Calculated properties

## Ca$_2$Sn$_3$As (Cm)
HISS results
calculated bandgap energy: 0.00 eV

## RuAg$_4$ (R-3m)
HSE results
calculated bandgap energy: 0.00 eV

## ordered CoPSe$_{0.25}$S$_{0.75}$ (R3)
DSH results
calculated bandgap energy: 2.20 eV

## TiZn (P4/nmm)
HISS results
calculated bandgap energy: 0.00 eV

## LaNiAl$_4$Ge$_2$ (R-3m), (0001) biaxial strain, ε = -1%
r²SCAN+rVV10 results
calculated bandgap energy: 0.00 eV

## RuCo2Ni2 (C2/m)
PBEsol+DMFT results
calculated bandgap energy: 0.00 eV

## CdI2-type SnSe$_2$, +4.5% [11-20]/[1-100] shear strain
optB88-vdW results
remark: doubtful: the gap is so narrow that the bands may be crossed or inverted
calculated bandgap energy: 0.12 eV
experiment: unstrained SnSe2 (CdI2 type, P-3m1): band gap = 0.97 eV (single crystal, 300 K, indirect, forbidden transitions, optical absorption edge)

## ordered Cu$_2$Sn$_{0.5}$Ge$_{0.5}$S$_3$ (Cm)
AM05 results
calculated bandgap energy: 0.00 eV